Simulation summary

- bare wurtzite ZnO(10-10), recoil ejection of Zn from the surface, one run with a 9.671 eV kick on the Zn atom 0.34 Å under the highest atom, 3-fold Zn-O bonded to the surface, 25° from the outward normal at a random open azimuth, 1.34 nm² surface cell at 0 K: r2SCAN molecular dynamics mag. moment on the Zn (atomic spheres, 141.49 fs) 0.00 μ_B, mag. moment on the Zn (atomic spheres, 180.09 fs) 0.00 μ_B